Calculated properties

## MgB$_{4}$ in Pnma, lead on the boron site (Pb$_{\mathrm{B}}$) (4-fold site), 1 in every 32 substituted
r²SCAN results
energy of substitution: 6.4 eV

## YTiIr$_{2}$Al(100) surface in I$\bar{4}$m2, 8.0 Å thin film
HSE06 results
remark: doubtful: it includes the strain energy of another functional's geometry
surface energy per unit area: 1.7 J/m^2

## CuMnFe$_{4}$O$_{8}$ in F$\bar{4}$3m, neutral lithium interstitial (Li$_{\mathrm{i}}$), 28-atom simulation cell
N12 results
remark: doubtful: the cells may be in different spin or electronic states, so their differences needn't come from the stated change
electronic density of states near the Fermi level (within about 0.4 eV): 0.840 states/eV per atom
spin polarisation of the electronic states near the Fermi level: -57.41 %
total spin moment per cell: 21.99 μB

## Rb$_{4}$SeTe in R$\bar{3}$m
r²SCAN results
effective mass of electrons: 0.32 m_e

## In$_{4}$Ga$_{2}$P$_{3}$As$_{3}$ in Pm
TASK results
calculated largest gap near E$_{F}$: 1.099 eV
calculated ε(lowest unoccupied) − ε(highest occupied): 1.099 eV

## Y$_{5}$PtS$_{4}$(100) surface in I4/mmm, 3.9 Å thin film
r²SCAN results
surface energy per unit area: 1.2 J/m^2

## Y$_{4}$NbN$_{5}$(110) surface in I4, 10.6 Å thin film
LDA results
workfunction: 1.0 eV

## TaPtAl in F-43m
PBEsol results
VRH shear modulus G: 84.02 GPa
aggregate Young's modulus Y (VRH): 219.5 GPa
elastic modulus C$_{11}$: 274.6 GPa
elastic modulus C$_{12}$: 146.1 GPa
elastic modulus C$_{44}$: 100.6 GPa
Poisson's ratio ν$_{H}$ in the Hill approximation: 0.306

## 1T-PtSe2 in P-3m1, Be substituting for Pt, 1 in 9
r²SCAN+D3(BJ) results
electronic density of states near the Fermi level (within about 0.4 eV): 0.234 states/eV per atom

## Sc8Ir2Cu3AuIn2 in Pm
HSE06 results
ΔH$_{f}$: -0.7 eV/atom

## V$_{4}$AuC$_{2}$S in P$\bar{6}$m2, iron on the vanadium site (Fe$_{\mathrm{V}}$) (site 2 of 2), 1 in every 16 substituted
HSE06 results
electronic density of states near the Fermi level (within about 0.4 eV): 0.483 states/eV per atom

## Ti$_{2}$CoPd(110) surface in P4/mmm, 5.9 Å thin film
PBEsol results
total magnetic moment per atom: 0.0 μB/atom

## Fe$_{3}$Al$_{2}$Si(10$\bar{1}$0) surface in P6$_{3}$/mmc, 8.3 Å thin film
PBEsol results
surface energy per unit area: 2.3 J/m^2

## CdCoC$_{2}$O$_{6}$ in R$\bar{3}$
PBEsol results
lattice parameter a: 4.779 Å
lattice parameter c: 15.44 Å

## InGaAs$_{2}$(100) surface in P$\bar{4}$m2, 14.5 Å thin film
HSE06 results
average nearest-neighbor distance: 2.520 Å
slab thickness between the outermost nuclei: 13.10 Å
minimum atomic pair distance r$_{min}$: 2.439 Å

## TiAgIn in C2/m, (100) surface, 7.1 Å film
PET-OMat-S (machine-learned potential) results
surface energy per unit area: 1.1 J/m^2